Simulation summary

Within r²SCAN, the (010) surface of YSc2CuAl3Ge2 [Amm2] (11.8 Å film) is found to have a computed band gap of 0.00 eV.